First-principles data

formula  case  theory  remark  W 4f7/2 binding energy (referenced to the Fermi level, calibrated to one measured line) [eV]  W 4f7/2 BE shift from the substrate signal [eV]
O-covered W(110) (0.50 ML, threefold sites, 2×1)  surface W atom (bonded to 2 O and 10 W, and to C of the adsorbate; 1.1 Å below the adsorbate-free surface's top heavy atom) beside the adsorbed product of the step InMe3 → InMe2* + Me*, at a coverage of 0.88/nm²  RPBE ΔSCF on r2SCAN+rVV10 geometries  its lab check passed, but had no case like this; the product may have lower forms  31.84  0.45